Sc₆PtAs₂Se₃ (C2/m, #12) / DFT (r2SCAN) / product of resistivity and electron mean free path along the least favourable axis 40.7 ×10⁻¹⁶ Ω m²
Ni5Zn2GeB2 (P4/mbm) / DFT (r2SCAN) / product of resistivity and electron mean free path along the least favourable axis 18.1 ×10⁻¹⁶ Ω m²
MgInGa₃ (P2₁/c, #14) / DFT (r2SCAN) / product of resistivity and electron mean free path along the least favourable axis 26.5 ×10⁻¹⁶ Ω m²
PdAu₈Al₂ (C2/m, #12) / DFT (r2SCAN) / product of resistivity and electron mean free path along the least favourable axis 13.4 ×10⁻¹⁶ Ω m²
Fe₅Ir₄ (I4/mmm, #139) / DFT (r2SCAN) / product of resistivity and electron mean free path along the least favourable axis 19.0 ×10⁻¹⁶ Ω m²
ScCo₃Si₂ (C2/m, #12) / DFT (r2SCAN) / product of resistivity and electron mean free path along the least favourable axis 48.7 ×10⁻¹⁶ Ω m² / spin polarization P of the electric current 41 %
CuIn₄SnS₈ (R3m, #160) / DFT (r2SCAN) / product of resistivity and electron mean free path along the least favourable axis 74.6 ×10⁻¹⁶ Ω m²
Ta₆Nb₅Rh (Immm, #71) / DFT (r2SCAN) / product of resistivity and electron mean free path along the least favourable axis 9.21 ×10⁻¹⁶ Ω m²
W2Ga3Al4 (C2/m) / DFT (r2SCAN) / product of resistivity and electron mean free path along the least favourable axis 29.6 ×10⁻¹⁶ Ω m²
Sr₇Pt₃ (Pnma, #62) / DFT (r2SCAN) / product of resistivity and electron mean free path along the least favourable axis 66.8 ×10⁻¹⁶ Ω m²
CuMnPtS4 (Imma) / DFT (r2SCAN) / product of resistivity and electron mean free path along the least favourable axis 313 ×10⁻¹⁶ Ω m²
Y₃V₂N₆ (I4/mmm, #139) / DFT (r2SCAN) / product of resistivity and electron mean free path along the least favourable axis 112 ×10⁻¹⁶ Ω m²
La₂PdGe (Amm2, #38) / DFT (r2SCAN) / product of resistivity and electron mean free path along the least favourable axis 157 ×10⁻¹⁶ Ω m²
Ti₃Ta₃Pt₂ (R32, #155) / DFT (r2SCAN) / product of resistivity and electron mean free path along the least favourable axis 16.9 ×10⁻¹⁶ Ω m²
LaY₂Ag₂Al₇ (R-3m, #166) / DFT (r2SCAN) / product of resistivity and electron mean free path along the least favourable axis 26.4 ×10⁻¹⁶ Ω m²
La₃Pd₂Ge₇ (P2/m, #10) / DFT (r2SCAN) / product of resistivity and electron mean free path along the least favourable axis 40.5 ×10⁻¹⁶ Ω m²
CaRhGa₄ (Pmma, #51) / DFT (r2SCAN) / product of resistivity and electron mean free path along the least favourable axis 34.8 ×10⁻¹⁶ Ω m²
Ti2CuH2 (I4/mmm) / DFT (r2SCAN) / product of resistivity and electron mean free path along the least favourable axis 28.7 ×10⁻¹⁶ Ω m²
RbV5Te8 (C2/m) / r2SCAN+rVV10 / product of resistivity and electron mean free path along the least favourable axis 223 ×10⁻¹⁶ Ω m² / spin polarization P of the electric current 70 %
CrRh₆Ga₅ (Cmmm, #65) / DFT (r2SCAN) / product of resistivity and electron mean free path along the least favourable axis 32.6 ×10⁻¹⁶ Ω m²
Mg₂RhGa (P6₃/mmc, #194) / DFT (r2SCAN) / product of resistivity and electron mean free path along the least favourable axis 15.6 ×10⁻¹⁶ Ω m²
LaTiTe3 (C2/m) / r2SCAN+rVV10 / product of resistivity and electron mean free path along the least favourable axis 271 ×10⁻¹⁶ Ω m² / spin polarization P of the electric current 66 %
Hf4MnIn3 (P4/mmm) / DFT (r2SCAN) / product of resistivity and electron mean free path along the least favourable axis 37.7 ×10⁻¹⁶ Ω m² / spin polarization P of the electric current 19 %
Al₂C (P-3m1, #164) / DFT (r2SCAN) / product of resistivity and electron mean free path along the least favourable axis 26.5 ×10⁻¹⁶ Ω m²